Simulation summary

At the DFT (r2SCAN) level, Sc4HfNbCo6 (I4/mmm) shows a density of electronic states g(E) within roughly 0.4 eV on either side of the Fermi level of 0.418 states/eV per atom, a DOS spin polarization near E_F of 51.75 % and a highest spin moment of any atom of 1.250 μ_B.

According to DFT-LDA, NiSbTe (P3m1) has a density of electronic states g(E) within roughly 0.2 eV on either side of the Fermi level of 0.392 states/eV per atom and a Fermi velocity averaged over the Fermi surface of 8.021 10⁵ m/s.